First-principles data

With B3LYP-D4/C-PCM with no outer waters, we obtain for the dication [Sc(C₅H₇O₂)(H₂O)₅]²⁺ in water (capped trigonal prismatic, singlet, ligand bound by 2 carbonyl O; ligand, in any protonation state: acetylacetonate) a bond length from Sc to the ligand's carbonyl O of 2.074 Å, a shortest Sc–O_w bond distance of 2.203 Å and a length of the longest scandium–water bond of 2.280 Å.